formula; space group; system; theory; remark; surface energy σ [J m-2]
Zr6C2O; Pnnm; (010) surface, 11.3 Å film; SevenNet-l3i5 (machine-learned potential); -; 1.28
NiAs-type niobium monosulfide; -; (10-10)-oriented surface, 8.5 Å thick film; mBEEF; doubtful: it includes the strain energy of another functional's geometry; 0.75
monoclinic ordered In0.5Ga0.5S; P21/m; (010)-oriented surface, 9.2 Å thick film; r²SCAN+rVV10; -; 0.40
hexagonal NiCo2Ge2; P-6m2; (11-20)-oriented surface, 7.7 Å thick film; DFT (PBEsol); not the ground state; 1.63
Sr3Ca4Zn; P4/mmm; (110) surface, 13.7 Å film; PET-MAD-S 1.6 (machine-learned potential); -; 0.45
Ni3Cu2Al5; Cmmm; (100) surface, 4.1 Å film; PET-OMat-S (machine-learned potential); -; 1.34
trigonal Ga2BP3; P3m1; (11-20)-oriented surface, 7.3 Å thick film; DFT (r2SCAN); -; 0.71
MgIr8; I4/mmm; (110) surface, 11.5 Å film; DFT (r2SCAN); -; 2.99
orthorhombic CaMgIn; Pnma; (001)-oriented surface, 8.7 Å thick film; DFT-LDA; doubtful: it includes the strain energy of another functional's geometry; 0.87
monoclinic Sr3In4Ge2; C2/m; (110)-oriented surface, 17.2 Å thick film; SG4; doubtful: it includes the strain energy of another functional's geometry; 0.72
orthorhombic Rb2TiF5; Immm; (010)-oriented surface, 12.6 Å thick film; MACE-MPA-0 (machine-learned potential); -; 0.41
trigonal ordered Hf0.75Ti0.25P; P3m1; (11-20)-oriented surface, 5.4 Å thick film; DFT (PBEsol); -; 1.97
tetragonal Ti3Sn; I4/mmm; (100)-oriented surface, 6.0 Å thick film; optPBE-vdW; doubtful: it includes the strain energy of another functional's geometry; 1.67
monoclinic Ti2Se; C2/m; (100)-oriented surface, 13.7 Å thick film; hybrid DFT (HSE06); doubtful: it includes the strain energy of another functional's geometry; 1.02
tetragonal ScHf4Zn5; P4/mmm; (110)-oriented surface, 9.2 Å thick film; DFT (PBEsol); -; 1.86
WTiSi2C4; P3m1; (11-20) surface, 6.3 Å film; N12; doubtful: it includes the strain energy of another functional's geometry; 2.06
Cs2TlCl5; I4mm; (100) surface, 11.6 Å film; r²SCAN+SOC; doubtful: it includes the strain energy of another functional's geometry; 0.11
MnFe4Ni; Amm2; (010) surface, 7.1 Å film; DFT-LDA; doubtful: it includes the strain energy of another functional's geometry; 3.24
monoclinic NaSO2; P2/c; (001)-oriented surface, 11.5 Å thick film; DFT (PBEsol); -; 0.47
monoclinic Mg6S5Se; C2/m; (010)-oriented surface, 11.1 Å thick film; HSE12s; doubtful: it includes the strain energy of another functional's geometry; 1.01
Heusler DyAu2In; -; (110)-oriented surface, 4.9 Å thick film; hybrid DFT (HSE06); doubtful: it includes the strain energy of another functional's geometry; 0.00
orthorhombic NbPtGe; Pnma; (010)-oriented surface, 9.8 Å thick film; rev-vdW-DF2; doubtful: it includes the strain energy of another functional's geometry; 2.14
cubic Pd2P; Fm-3m; (111)-oriented surface, 16.3 Å thick film; BEEF-vdW; doubtful: it includes the strain energy of another functional's geometry; 0.74
rhombohedral ZrNb3C3; R3m; (11-20)-oriented surface, 6.3 Å thick film; r²SCAN+SOC; doubtful: it includes the strain energy of another functional's geometry; 2.96